compound & space group & system & functional & remark & result \\
\hline
aqueous cleavage of the Al-O bond of Al(OH)2(H2O)-OSi(OH)3 (a cluster model of a silicate of Al) by NH2OH (by its O) & - & with 3 extra explicit water molecules and 1 M etchant, route where the new group first attaches to the metal & LC-ωPBE-D3(BJ)/SMD//B3LYP-D4 & this method missed its lab check; the metal has fewer neighbors than in many solids, so may react far more easily than its film; the metal may hold too few waters; ωB97M-V's barriers on metals are below measured ones; forms with a further bridge, which can be much lower, were left out & Gibbs free energy of activation ΔG‡ at 25 °C for the greatest climb from the reactants or any previously reached minimum 54.7 kJ mol⁻¹; log₁₀(k$_{TST}$/s⁻¹) per bond (25 °C, [etchant] = 1 M) 3.2 \\
InCuPt$_{2}$ & P4/mmm, No. 123 & r2SCAN-optimized geometry & r²SCAN & - & ρλ along the a axis at constant λ 18.3 ×10⁻¹⁶ Ω m²; ρλ along the c axis at constant λ 11.4 ×10⁻¹⁶ Ω m²; resistivity-mean free path product ρλ in the constant-λ approximation (from the orientationally averaged conductivity) 15.2 ×10⁻¹⁶ Ω m² \\
atomic Br on I-precovered Mo(110) (6.2 I/nm²) & - & simulation cell of 1.12 nm² in the surface plane & optB88-vdW//rev-vdW-DF2 & the same calculation in rev-vdW-DF2 missed its lab check on clean surfaces & surface binding energy of the adsorbate, E$_{b}$ (negative if bound) -3.41 eV; coverage-induced change in adsorption energy from the clean surface (positive if weaker) 0.61 eV \\
RuCl2(CO)3* + Zn* → RuCl(CO)3* + ZnCl* step on the (0001) surface of Ru & - & - & harmonic transition-state theory on rev-vdW-DF2 & this method missed its lab check on barriers; only an estimate, as no saddle converged & log10 of the forward rate constant in s⁻¹ at 200 °C, per site at unit coverages 8.0; log10 of the forward rate constant in s⁻¹ at 300 °C, per site at unit coverages 8.8; log10 of the forward rate constant in s⁻¹ at 400 °C, per site at unit coverages 9.4; log10 of the backward rate constant in site⁻¹ s⁻¹ at 300 °C and unit coverages 7.1 \\